Simulation summary

Formula	Space group	Case	Theory	Result
green phase BaEr2CuO5	-	-	r2SCAN meta-GGA	stiffness matrix element C11 257 GPa; stiffness matrix element C12 81.4 GPa; stiffness matrix element C13 99.9 GPa; stiffness matrix element C22 314 GPa; stiffness matrix element C23 71.2 GPa; stiffness matrix element C33 203 GPa
Rb2HgPaCl6	No. 146	-	r2SCAN+rVV10 shifted to the HSE06 gap	direct optical absorption onset E_onset at 1 μm⁻¹ 4.81 eV; calculated energy difference ΔE (absorption onset minus band gap) 1.36 eV; direct optical absorption onset E_onset at 10 μm⁻¹ 5.28 eV; α at 589 nm (direct transitions only) 0.00 per μm; η_max of an ideal 0.5 μm thick solar cell (direct transitions only) 0.1 %
RuPt2Au	No. 166	-	r2SCAN meta-GGA	plasma frequency ω_p 6.43 eV; square root of the mean-square Fermi velocity 4.77 ×10⁵ m/s; product of resistivity and mean free path 6.57 ×10⁻¹⁶ Ω m²; smallest principal plasma frequency 5.28 eV; Drude plasma energy (maximum over directions) 6.93 eV; best-axis ρλ 5.62 ×10⁻¹⁶ Ω m²
Mn2GaCr3Se8	No. 166	-	r2SCAN meta-GGA	m_e* (∥ ab) 0.29 m₀; m_e* along c 0.35 m₀
Ti10Ga6N	No. 162	-	r2SCAN meta-GGA	2p orbital population per N atom (occupied states) 4.2; normalized first moment of the occupied N 2p projected density of states about E_F -4.89 eV
LaCoSn2Bi	No. 123	-	r2SCAN+rVV10	absorptive part of the interband relative permittivity at 3 eV 17; absorptive part of the interband relative permittivity at 5 eV 7.1
PbMnCr2O8	No. 12	-	r2SCAN+U shifted to the HSE06 gap	n at 589 nm along the indicatrix axis 27° from the crystallographic c axis 2.46; refractive index for 589 nm light polarised at an angle of 29° to the a-axis 2.65; refractive index at 589 nm for light polarized along b 2.67
La8Bi3AsTe4	No. 166	-	r2SCAN+rVV10	nearest-neighbour La–As distance 3.11 Å; nearest-neighbour La–Bi distance 3.24 Å; nearest-neighbour La–Te distance 3.25 Å
Hf2Pt9Sn	No. 123	-	r2SCAN meta-GGA	K_0 237 GPa
GdCo3Ga2	No. 191	-	r2SCAN meta-GGA	J_s 0.51 T; degree of spin polarisation at the Fermi energy 31 %
Mg2Pt9In	No. 123	-	r2SCAN meta-GGA	average interband contribution to Im(ε) in the 800–2500 nm range 35
La2YGaN	No. 123	-	r2SCAN meta-GGA	real part of the dielectric function at 633 nm -2.4; imaginary permittivity ε″ at 633 nm 18
KGdFeO3	No. 63	-	r2SCAN+U	Gd magnetic moment 6.84 Bohr magnetons; Fe magnetic moment -3.12 Bohr magnetons
Nb14AlSn	No. 123	-	r2SCAN meta-GGA	density of electronic states at ε_F 0.97 per eV per atom
TiNbMoAl	No. 99	-	r2SCAN meta-GGA	3p orbital population per Al atom (occupied states) 2.4; normalized first moment of the occupied Al 3p projected density of states about E_F -2.69 eV
Ta6CN	No. 163	-	r2SCAN meta-GGA	CIE L* 78; CIELAB a* -1; yellowness (b*) -1; CIELAB chroma C* 1
Na2In2B2P4O16(OH)2	P21/c	-	r2SCAN with spin–orbit coupling	spin-splitting energy ΔE (VB) 0.00 meV; coefficient α of the SOC-induced valence-band spin splitting 0.00 eV Å; conduction-band spin splitting 0.00 meV; spin-splitting parameter α of the conduction band 0.00 eV Å
Fe(C4H4N8)(SCN)2·2H2O	No. 2	-	r2SCAN+rVV10	stiffness matrix element C24 34.3 GPa; stiffness matrix element C25 14.8 GPa; stiffness matrix element C26 14.3 GPa; stiffness matrix element C34 53.3 GPa; stiffness matrix element C35 15.5 GPa; stiffness matrix element C36 18.7 GPa
Fe14RuIr	No. 65	iridium-193 Mössbauer spectra	r2SCAN meta-GGA	chemical isomer shift of Ir relative to iridium metal 0.93 mm/s
BaY6Si3B6O24F2	No. 156	-	r2SCAN with spin–orbit coupling	spin-splitting energy ΔE (VB) 0.00 meV; conduction-band spin splitting 0.00 meV
Na4Ag3BaF12	No. 204	-	HSE06 hybrid DFT	largest absolute integrated magnetization in any Ag atomic sphere 0.60 Bohr magnetons
Th2Se5	No. 60	-	HSE06 hybrid DFT	calculated band gap 1.36 eV
Nb2RuIr	No. 123	-	r2SCAN meta-GGA	CIE L* 82; CIELAB a* -2; yellowness (b*) -1; CIELAB chroma C* 2
Rb2Bi2Ga2O7	P-3m1	-	r2SCAN meta-GGA	band gap E_g neglecting spin-orbit coupling (r2SCAN) 3.72 eV
ordered Hf0.625Zr0.375	No. 25	-	r2SCAN meta-GGA	density of electronic states at ε_F 0.68 per eV per atom
Gd2WO6	No. 19	-	r2SCAN meta-GGA	stiffness matrix element C44 58.0 GPa; stiffness matrix element C55 59.3 GPa; stiffness matrix element C66 66.5 GPa
YRuAl	No. 62	-	r2SCAN meta-GGA	bare conduction-electron plasma energy E_p 2.85 eV; smallest eigenvalue of the unscreened plasma frequency tensor 2.42 eV; energy of the lowest plasmon mode 15.17 eV; localized surface plasmon resonance quality factor −ε_1/ε_2 at 633 nm 0.27; absorptance averaged over the solar spectrum in the opaque limit 37 %; T_vis of a 10 nm film 17 %
Y3Ga4Al7	No. 12	-	r2SCAN meta-GGA	resistivity–mean free path product along the worst axis 26.2 ×10⁻¹⁶ Ω m²
InGa2SnS6	No. 15	-	HSE06 hybrid DFT	calculated band gap 0.00 eV
Zr2PtAl3	No. 166	-	r2SCAN meta-GGA	plasma frequency ω_p 2.08 eV; square root of the mean-square Fermi velocity 3.36 ×10⁵ m/s; product of resistivity and mean free path 41.0 ×10⁻¹⁶ Ω m²; smallest principal plasma frequency 1.67 eV; Drude plasma energy (maximum over directions) 2.26 eV; best-axis ρλ 36.4 ×10⁻¹⁶ Ω m²
Y2Mg3Ni2	Cmmm	-	r2SCAN meta-GGA	bare conduction-electron plasma energy E_p 4.38 eV; smallest eigenvalue of the unscreened plasma frequency tensor 3.81 eV; energy of the lowest plasmon mode 11.68 eV; localized surface plasmon resonance quality factor −ε_1/ε_2 at 633 nm 0.60; absorptance averaged over the solar spectrum in the opaque limit 32 %; T_vis of a 10 nm film 26 %
Sc3HfC2Se2	No. 156	-	r2SCAN meta-GGA	Fermi-level DOS including spin-orbit effects 0.30 per eV per atom